Simulation summary

| formula | system | functional | remark | nuclear quadrupole coupling constant (NQCC) of gallium-69 [MHz] | integrated spin magnetization in the atom's Voronoi volume [electrons] |
|---|---|---|---|---|---|
| B1 magnesium monoxide | Ga replacing Mg paired with Li replacing Mg (Ga_Mg–Li_Mg), charge -1, spin 1/2, about C2v symmetry, nucleus: Ga with 4 O at 2.03 to 2.19 Å, part of the defect and with the most spin | DD-PBE0 on HSE06 geometries | this charge is never the stable one | 9.87 | 0.413 |